Computed values

1. SiBrCl3 adsorbed on Si-terminated C49-TiSi2(021) (axes a < c < b): detailed balance with unit sticking on optB88-vdW//rev-vdW-DF2 (remark: the same calculation in rev-vdW-DF2 missed its lab check on binding energies) desorption rate constant at 200 °C, log10(k/s⁻¹) 11.9, desorption rate constant at 300 °C, log10(k/s⁻¹) 12.6, desorption rate constant at 400 °C, log10(k/s⁻¹) 13.1
2. tetragonal RhIn3 (P42/mnm), r2SCAN structure: r²SCAN + SOC ρλ along the a axis at constant λ 48.3 ×10⁻¹⁶ Ω m², resistivity–mean free path product for transport along c, constant-λ approximation 33.1 ×10⁻¹⁶ Ω m², resistivity times electron mean free path (same λ for all states, from the directional mean of the conductivity) 41.8 ×10⁻¹⁶ Ω m²
3. clean RuAl(110) surface, Ni atom (bonded to 4 C, and to Al and 2 Ru of the surface) of intact adsorbed NiCp2, coverage 1.00 per nm²: r²SCAN on r²SCAN+rVV10 geometries (remark: partly dissociated, with a bond stretched by over 18%) net Bader charge of the nickel atom in the ground state 0.06 e, Bader charge on Ni in the core-hole state, including the charge of the hole 0.23 e, adsorbate Bader electron gain in the core-hole state (overstates charge transfer) 0.82
4. orthorhombic elemental gallium (Cmcm), (110) top surface, current along [001], single crystal with fully diffuse surfaces: r²SCAN + a Boltzmann size-effect model (remark: the lattice has imaginary phonons at 295 K in one or more functionals) film resistivity ρ at t = 5 nm, T = 295 K 11.9 μΩ-cm, film resistivity ρ at t = 10 nm, T = 295 K 9.79 μΩ-cm, film resistivity ρ at t = 20 nm, T = 295 K 8.69 μΩ-cm
5. α-cristobalite SiO2(101) surface with 4.9 single silanol groups per nm², C atom (in C9H24HfN3; bonded to 3 H and N; one of 3 alike) of the adsorbed product of the step O-H* + Hf(NEtMe)4 → O-Hf(NEtMe)3* + HNEtMe, coverage 0.61 per nm²: PBEsol ΔSCF on r²SCAN+rVV10 geometries (remark: not checked against measurements; the product may have lower forms) ΔBE(C 1s) relative to C bonded to 3 H and 1 N in Hf(NEtMe)4(g) -0.22 eV
6. dissociation of adsorbed MoHO2Br into adsorbed MoO2Br and H on Mo(110): harmonic transition-state theory on r²SCAN+rVV10//rev-vdW-DF2 (remark: the same calculation in rev-vdW-DF2 missed its lab check on barriers) base-10 logarithm of the forward reaction rate constant in s⁻¹ at 200 °C 8.9, base-10 logarithm of the forward reaction rate constant in s⁻¹ at 300 °C 9.7, base-10 logarithm of the forward reaction rate constant in s⁻¹ at 400 °C 10.3, base-10 logarithm of the per-site reverse rate constant in s⁻¹ at 300 °C and unit coverages 7.8
7. a 5-layer stack of BN in Ab Ba Cb Bc Cb stacking, sites lettered from the bottom, anions in capitals: rev-vdW-DF2 (remark: not checked against measurements) van der Waals gap between the facing atomic planes of layers 1 and 2 from the bottom 3.288 Å, van der Waals gap between the facing atomic planes of layers 2 and 3 from the bottom 3.259 Å, van der Waals gap between the facing atomic planes of layers 3 and 4 from the bottom 3.271 Å, van der Waals gap between the facing atomic planes of layers 4 and 5 from the bottom 3.284 Å
8. aqueous reaction HF + H16GeSi9 (SMILES [SiH2]1[SiH]2[SiH2][SiH]3[SiH2][SiH]1[SiH2][GeH]([SiH2]2)[SiH2]3) → H17FGeSi9 (SMILES [F][GeH]1[SiH2][SiH]2[SiH2][SiH]([SiH3])[SiH2][SiH]([SiH2]2)[SiH2]1), undissociated molecules at 1 mol/L in pure water, no explicit solvent: ωB97M-V/SMD//B3LYP-D4 (remark: checked against only a few measurements; the continuum hydrates HF too weakly) G(products) − G(reactants) at 25 °C 8.1 kJ mol⁻¹, electronic reaction energy -16.0 kJ mol⁻¹
9. pair of neutral Tc and Au atoms in vacuum, lowest electronic state found, spin-unrestricted: scalar-relativistic r²SCAN mean-square total spin ⟨S²⟩ at a distance of 0.4 Å 6.02, mean-square total spin ⟨S²⟩ at a distance of 0.45 Å 6.00, mean-square total spin ⟨S²⟩ at a distance of 0.5 Å 2.03, mean-square total spin ⟨S²⟩ at a distance of 0.6 Å 2.06, mean-square total spin ⟨S²⟩ at a distance of 0.7 Å 2.06, mean-square total spin ⟨S²⟩ at a distance of 0.8 Å 6.01
10. amorphous indium gallium zinc oxide with an atomic ratio of In:Ga:Zn = 2:1:2, In atom (bonded to 5 O at 2.07 to 2.13 Å), defect-free, quenched sample 4: r2SCAN (remark: such values missed their lab check, which had only other elements; a learned potential made the glass) ¹¹⁵In C_Q 207 MHz, η (EFG) 0.17
11. aqueous oxidation of the Si-H bond of Si(BH3⁻)(SiH3)(OH)-H (a cluster model of silicon with boron) by HO2⁻, 3 further explicit waters, etchant at 1 mol/L, multistep oxidation: LC-ωPBE-D3(BJ)/SMD//B3LYP-D4 (remark: this method missed its lab check; the change with temperature is unreliable; continuum solvation is poor at so high a charge) base-10 logarithm of the per-bond Eyring rate in s⁻¹ at 80 °C and an etchant concentration of 1 mol L⁻¹ -5.9
12. L10 PdCd: r²SCAN + SOC (remark: not checked against measurements) total Fermi surface area, summed over both spins 25.7 Å⁻², Fermi velocity averaged over the Fermi surface 12.3 ×10⁵ m/s, density of states at the Fermi level 0.233 states/(eV atom)